Simulation summary

Within HSE, substitutional defect Al_Mo in an unsupported 2H-MoS2 sheet one monolayer thick (remark: a lower bound, as the guest's own compounds aren't counted; not checked against measurements) is found to have a defect formation energy in the neutral charge state, Mo-rich limit, bulk fcc Al as the Al reservoir of 3.44 eV and a defect formation energy in the neutral charge state, S-rich limit, bulk fcc Al as the Al reservoir of 0.51 eV. substrate-free 1L 2H-WSe2 with one Ag adatom was studied in rev-vdW-DF2 (remark: not checked against measurements), where its E_f(q = 0), μ_Ag = μ(fcc Ag) equals 2.17 eV.